Simulation summary

Calculations on the gas-phase dissociative electron attachment e⁻ + GaMe2(acac) → GaMe2⁻ + acac (acac: acetylacetonato) with r2SCAN-D4//ωB97X-D3(BJ) (remark: not checked against measurements) yield a thermochemical threshold energy at 0 K of 3.73 eV.
Calculations on the gas-phase dissociative ionization e⁻ + OsH4 → OsH3 + H⁺ + 2 e⁻ with CCSD(T)//ωB97X-D3(BJ) (remark: not checked against measurements) yield a thermochemical threshold energy at 0 K of 16.58 eV.